{"compound": "tetragonal WMo₂Pt", "space_group": "P4/mmm", "method": "PET-OMAD-S (machine-learned potential)", "frequency of the lowest Γ-point optical mode (negative values denote imaginary frequencies) [1/cm]": 123.7}
{"compound": "monoclinic Sr₃Ca₃CoCu₂Al₃", "space_group": "Cm", "method": "SG4", "volume [Å³ per atom]": 29.9}
{"compound": "cubic MnFe₂In", "space_group": "Fm-3m", "method": "LDA", "remark": "not the ground state; doubtful", "heat of formation [eV per atom]": 0.26}
{"compound": "tetragonal ZrNb₂W₃", "space_group": "P4/mmm", "method": "GGA-PBEsol", "frequency of the lowest Γ-point optical mode (negative values denote imaginary frequencies) [1/cm]": 65.28}
{"compound": "tetragonal ordered AgCl₀.₇₅Br₀.₂₅", "space_group": "I-42m", "system": "+1.5% [001] uniaxial strain", "method": "GFN1-xTB (tight binding)", "energy relative to the unstrained structure [meV atom⁻¹]": 0.184, "uniaxial stress (tension positive) [GPa]": 0.139}
{"compound": "cubic Hf₂MoPt", "space_group": "Fm-3m", "method": "r²SCAN", "mass per unit volume [g cm⁻³]": 15.19, "⟨dNN⟩ [Å]": 2.844, "a [Å]": 6.569, "Pt-site bond length averaged over the 8 nearest neighbours [Å]": 2.844}
{"compound": "orthorhombic ordered Sr₀.₅Ca₀.₅Rh₂Sn₂", "space_group": "Cmmm", "system": "+1.5% [001] uniaxial strain", "method": "r²SCAN", "a [Å]": 6.220, "b-axis length [Å]": 11.34, "unit-cell edge length c [Å]": 6.325, "mass per unit volume [g cm⁻³]": 7.547, "⟨dNN⟩ [Å]": 2.766, "shortest bond length from Sn to its first coordination sphere [Å]": 2.595}
{"compound": "MgLa3Y2", "space_group": "P4/mmm", "method": "mBEEF", "heat of formation [eV per atom]": 0.00}
{"compound": "Mg2SeTe", "space_group": "P3m1", "method": "r²SCAN", "volume [Å³ per atom]": 29.8}
{"compound": "VCo3Al2", "space_group": "P4/mmm", "system": "-2.4% uniaxial strain along [001]", "method": "PET-OMat-S (machine-learned potential)", "remark": "without LO-TO splitting", "ω_max(Γ) [1/cm]": 368}
{"compound": "monoclinic ordered AgGaS₀.₅Se₁.₅", "space_group": "C2", "system": "biaxially strained by +1.6% in the (001) plane", "method": "SevenNet-0 (machine-learned potential)", "frequency of the lowest Γ-point optical mode (negative values denote imaginary frequencies) [1/cm]": 33.88}
{"compound": "cubic Al₃Si", "space_group": "Pm-3m", "method": "GGA-PBEsol", "heat of formation [eV per atom]": 0.07}
{"compound": "chalcopyrite zinc tin arsenide", "space_group": "I-42d", "system": "biaxially strained by +0.5% in the (001) plane", "method": "PET-MAD-S 1.6 (machine-learned potential)", "energy relative to the unstrained structure [meV atom⁻¹]": 0.332, "average of the two in-plane principal stresses (tension taken as positive) [GPa]": 0.415}
{"compound": "Sr3ZnIn2", "space_group": "P4/mmm", "method": "SG4", "electronic DOS in a window of about ±0.2 eV centered on the Fermi energy [states/eV per atom]": 0.619}
{"compound": "orthorhombic AlCoIrNi", "space_group": "Pmmm", "method": "GGA-PBEsol", "electronic DOS in a window of about ±0.2 eV centered on the Fermi energy [states/eV per atom]": 1.239, "average electron speed at the Fermi level [10⁵ m/s]": 2.500, "spin polarisation of the electronic states near the Fermi level [%]": -27.20, "shear modulus (VRH average) [GPa]": 88.77, "Young's modulus (Voigt–Reuss–Hill average) [GPa]": 234.2, "maximum spin magnetic moment on a single atom [Bohr magnetons]": 1.101}
{"compound": "Cd2OTe", "space_group": "Pnma", "method": "HSE06", "volume [Å³ per atom]": 22.9}
{"compound": "orthorhombic Ni₃Bi", "space_group": "Fmmm", "method": "HSE06", "remark": "doubtful: it relaxed to a cell whose proportions differ from the given one's by over 8%", "volume [Å³ per atom]": 13.4}
{"compound": "hexagonal YIrP", "space_group": "P-62m", "method": "PET-OMat-S (machine-learned potential)", "remark": "without LO-TO splitting", "ω_max(Γ) [1/cm]": 325}
{"compound": "rhombohedral CoZnSn₂O₆", "space_group": "R3", "method": "LDA", "remark": "doubtful: it includes the strain energy of another functional's geometry", "heat of formation [eV per atom]": -1.64}
{"compound": "ZnAlAsS", "space_group": "R3m", "method": "LDA", "calculated energy band gap [eV]": 1.11}
{"compound": "tetragonal Sr₂MnSnO₆", "space_group": "I4/m", "method": "SOGGA", "heat of formation [eV per atom]": -2.30}
{"compound": "MgOBr", "space_group": "C2/m", "method": "HSE06+D3", "remark": "without LO-TO splitting", "ω_max(Γ) [1/cm]": 1001}
{"compound": "TiMoRuPt", "space_group": "Pmmm", "method": "HSE06", "electronic DOS in a window of about ±0.2 eV centered on the Fermi energy [states/eV per atom]": 0.789, "average electron speed at the Fermi level [10⁵ m/s]": 5.356}
{"compound": "rhombohedral vanadium diselenide (VSe₂)", "space_group": "R3m", "system": "P = 4 GPa", "method": "HSE06+D3(BJ)", "maximum spin magnetic moment on a single atom [Bohr magnetons]": 1.115}
{"compound": "GaNbO4", "space_group": "C2/m", "system": "-0.75% biaxial strain in the (001) plane", "method": "PET-MAD-S 1.6 (machine-learned potential)", "energy relative to the unstrained structure [meV atom⁻¹]": 1.523, "average of the two in-plane principal stresses (tension taken as positive) [GPa]": -2.621}
{"compound": "YLiO2", "space_group": "P63/mmc", "method": "GGA-PBEsol", "electron effective mass [m_e]": 0.49}
{"compound": "CdHg2ZnTe2S2", "space_group": "Cm", "method": "Stillinger-Weber (force field)", "shear sound speed (polycrystalline) [km s⁻¹]": 1.813, "elastic Debye temperature θD [K]": 200.3}
{"compound": "tetragonal Cs₂SnCl₄Br₂", "space_group": "I4/mmm", "method": "LDA", "shear modulus (VRH average) [GPa]": 9.81, "Young's modulus (Voigt–Reuss–Hill average) [GPa]": 25.16, "elastic tensor component C11 [GPa]": 32.61, "elastic tensor component C12 [GPa]": 9.91, "elastic tensor component C13 [GPa]": 15.41}
{"compound": "orthorhombic ordered Mg₀.₇₅Zn₀.₂₅O", "space_group": "Pmmm", "system": "P = 12 GPa", "method": "r²SCAN", "longest Mg–X distance (X = first-shell neighbor) [Å]": 2.069, "ΔV/V [%]": -5.831}
{"compound": "tetragonal ordered Cd₀.₈Mg₀.₂S", "space_group": "I-4m2", "method": "SevenNet-l3i5 (machine-learned potential)", "incompressibility [GPa]": 52}
{"compound": "tetragonal Ni₂CuZn₄", "space_group": "I4/mmm", "method": "LDA", "electronic DOS in a window of about ±0.2 eV centered on the Fermi energy [states/eV per atom]": 0.313}
{"compound": "tetragonal AgCu₂Ti", "space_group": "I-4m2", "method": "PET-OMat-S (machine-learned potential)", "frequency of the lowest Γ-point optical mode (negative values denote imaginary frequencies) [1/cm]": 129.5}